Calculated properties

When Sb4 cluster on Ru(0001) (putative global minimum, unreacted with the surface) is calculated with r2SCAN+rVV10 (remark: this method missed its lab check; a larger cell may hold a lower, longer shape), the binding energy per atom relative to isolated adatoms (positive = bound) is 0.02 eV, the dissociation energy for loss of one atom as an isolated adatom is -0.05 eV, the Eb/n relative to isolated gas-phase atoms (positive = bound) is 4.73 eV and the energy required to break up into separate 2- and 2-atom clusters on the surface is -0.01 eV.
When tantalum cluster (n = 4) on a bare TaC(100) substrate (putative global minimum, unreacted with the surface) is calculated with r2SCAN+rVV10 (remark: this method missed its lab check), the binding energy per atom relative to isolated adatoms (positive = bound) is 1.73 eV, the energy per atom relative to the bulk metal is 1.34 eV, the Eb/n relative to isolated gas-phase atoms (positive = bound) is 6.96 eV and the energy required to break up into separate 2- and 2-atom clusters on the surface is 3.20 eV.
When an adsorbed copper cluster of 2 atoms on clean monoclinic ZrO2(-111) (putative global minimum, unreacted with the surface) is calculated with rev-vdW-DF2 (remark: the same calculation in r2SCAN+rVV10 missed its lab check), the binding energy per atom relative to isolated adatoms (positive = bound) is 0.91 eV, the dissociation energy for loss of one atom as an isolated adatom is 1.82 eV, the energy per atom relative to the bulk metal is 1.45 eV and the Eb/n relative to isolated gas-phase atoms (positive = bound) is 2.15 eV.
When palladium cluster (n = 3) on a bare AlN(10-10) substrate (putative global minimum, unreacted with the surface) is calculated with PBEsol (remark: the same calculation in r2SCAN+rVV10 missed its lab check), the binding energy per atom relative to isolated adatoms (positive = bound) is 0.30 eV, the dissociation energy for loss of one atom as an isolated adatom is 0.50 eV, the energy per atom relative to the bulk metal is 1.08 eV and the Eb/n relative to isolated gas-phase atoms (positive = bound) is 3.37 eV.
When a 6-atom Au cluster on TiN(111), with a full layer of O in the places of the next N (lowest form found, unreacted with the surface) is calculated with RPBE (remark: the same calculation in r2SCAN+rVV10 missed its lab check; a larger cell may hold a lower, longer shape; rests on an intact structure that is metastable against reacting with the surface; an idealized termination), the binding energy per atom relative to isolated adatoms (positive = bound) is 1.63 eV, the dissociation energy for loss of one atom as an isolated adatom is 2.06 eV and the energy required to break up into separate 3- and 3-atom clusters on the surface is 2.44 eV.
We ran PBEsol on a 3-atom Pt cluster on monolayer WSe2 (lowest form found, unreacted with the surface) (remark: the same calculation in r2SCAN+rVV10 missed its lab check) and found that its binding energy per atom relative to isolated adatoms (positive = bound) is 0.59 eV, its dissociation energy for loss of one atom as an isolated adatom is 1.51 eV and its energy per atom relative to the bulk metal is 2.65 eV.
We ran HSE06+D3(BJ)//r2SCAN+rVV10 on 6-atom Cu nanocluster on adsorbate-free beta-Si3N4(0001) (putative global minimum, unreacted with the surface) (remark: the same calculation in r2SCAN+rVV10 missed its lab check; the surface is metastable, as it has a lower form) and found that its binding energy per atom relative to isolated adatoms (positive = bound) is 0.21 eV, its Eb/n relative to isolated gas-phase atoms (positive = bound) is 3.42 eV and its energy required to break up into separate 4- and 2-atom clusters on the surface is 0.50 eV.
We ran rev-vdW-DF2 on Cu_3 on Si(111):CH3, one CH3 per outermost Si atom (putative global minimum, unreacted with the surface) (remark: the same calculation in r2SCAN+rVV10 missed its lab check; an atom lies within the surface; may include a change of the surface itself; includes the cost of raising sunken adatoms to the surface) and found that its binding energy per atom relative to isolated adatoms (positive = bound) is -0.29 eV and its dissociation energy for loss of one atom as an isolated adatom is -0.15 eV.